Crystal, Symmetry, Functional, Energy of formation [eV per atom]
GeNbSbO5, P21, r2SCAN+rVV10, -2.05